DFT results

chd adsorbed on Si-terminated hexagonal MoSi2(10-11), chd: 1,3-cyclohexadiene
functional: optB88-vdW//rev-vdW-DF2
remark: the same calculation in rev-vdW-DF2 missed its lab check
E_ads (negative if bound): -1.46 eV
ΔE_form (ref. CH4(g) and H2(g)): 5.04 eV

gas-phase reaction MoOF4 + HOSiH2OSiH2OH → Mo(OSiH2OSiH2OH)(OH)F4, second reactant: a molecular model of a pair of neighbouring silanols; surface modeled: silica
functional: ωB97X-D3(BJ)
Hirshfeld partial charge on Mo in the reaction product: 1.09 e

Co(Me-amd)2 adsorbed on Si-terminated CoSi2(111), Me-amd: N,N'-dimethylacetamidinate
functional: r2SCAN+rVV10//rev-vdW-DF2
remark: the same calculation in rev-vdW-DF2 missed its lab check on binding energies; may be bound too weakly, as this method favours another spin
Gibbs free energy change on adsorption (harmonic) at 200 °C and 10 Pa: -2.26 eV
Gibbs free energy change on adsorption (harmonic) at 300 °C and 10 Pa: -1.87 eV
Gibbs free energy change on adsorption (harmonic) at 400 °C and 10 Pa: -1.48 eV

IrAl (Pm-3m), free-standing 0.57 nm diameter [110] nanowire, 8 atoms per repeat, as Al4Ir4, 300 K, current along the wire
functional: PBEsol + non-self-consistent spin-orbit coupling on rescaled r2SCAN geometries
remark: not checked against measurements; gapped, so only thermal carriers conduct and the value is very unsure
conductance in the ballistic limit: 0.583 G₀
ballistic conductance per unit cross-sectional area: 0.179 ×10¹⁵ S/m²
ballistic G/A as a fraction of the bulk value: 0.583
conductivity ratio σ/σ_bulk assuming equal, constant relaxation times: 0.235

bare C54-TiSi2(001), N atom (bonded to N, and to Si and Ti of the surface) of intact adsorbed N2O, coverage 0.64 per nm²
functional: PBEsol ΔSCF on r2SCAN+rVV10 geometries
remark: not checked against measurements; the thin slab distorts; the surface is metastable, as it has a lower form; at best metastable, as a reacted form is lower
N 1s core-level shift vs. N-bonded N in gaseous N2O (adsorbate-free surface work function added to the binding energy): -7.00 eV

hydroxylated α-Al2O3(0001), with 15.3 bridging OH per nm², reaction O-H* + AlH3(NEtMe2) → O-AlH2(NEtMe2)* + H2 (first ligand exchange), 1.37 nm² cell
functional: r2SCAN+rVV10
ΔE_ZPE of the intrinsic activation barrier (adsorbed state → TS): -0.09 eV
ΔZPE of the transition state relative to the separated reactants: -0.05 eV
zero-point energy correction to the adsorption energy before reaction: 0.04 eV
ZPE contribution to the overall reaction energy, with reactants and products both at infinite separation: -0.17 eV

wurtzite InN (P63mc), W on In's site
functional: DD-RSH-CAM + a hydrogenic model with r2SCAN's band mass
remark: an unsure finite-size correction; spin-orbit coupling matters here, and is left out; less sure for a partly filled d or f shell; this method missed its lab check
(2+/3+) level relative to the valence band maximum: 0.63 eV
(2+/3+) level's depth below the conduction band minimum: 0.05 eV
(+/2+) level relative to the valence band maximum: 0.66 eV
(+/2+) level's depth below the conduction band minimum: 0.02 eV
(0/+) level relative to the valence band maximum: 0.68 eV
(0/+) level's depth below the conduction band minimum: 0.00 eV

rutile TiO2 with 2 Ti replaced by Sn in a supercell of 8 formula units, single SQS, zero stress, space group P1, ideal rutile axes with a ≤ b
functional: PBEsol on r2SCAN+rVV10 geometries
remark: this method missed its lab check
optical dielectric constant along the a axis: 6.37
ε^∞_bb: 6.35
ε_∞ along c: 7.41